Computed values

## AgMg3Zn2 [P4/mmm]
PET-MAD-S 1.6 (machine-learned potential) results
incompressibility: 58 GPa